Simulation summary

Q: What does RPBE//rev-vdW-DF2 give for dissociation of adsorbed N2H4 into 2 adsorbed NH2 on Mo(321) at an I precoverage of 6.3 nm⁻² (1.11 nm² of surface per periodic cell) (remark: the barrier may be too high, as the path starts above the reactants' lowest state; any barrier to entering the layer is left out)?
A: The E$_{a}$,app (from the gas-phase reactant) is 0.53 eV.